Calculated properties

ordered Sc0.5Al0.5N [R-3m] by PBEsol → lowest optical phonon at the zone centre (negative if imaginary) 220.2 cm⁻¹